- La-Co-Rh-Ni compound La₂CoRh₂Ni (C2/m, monoclinic): DFT (PBEsol) ΔH_f -0.45 eV/atom
- Au-Ga-Bi compound Au₃GaBi₂ (I4/mmm, tetragonal), using the Au₃SnBi₂ cell parameters: SevenNet-0 (machine-learned potential) (remark: without LO-TO splitting) maximum zone-center phonon frequency (no LO-TO splitting) 200 cm-1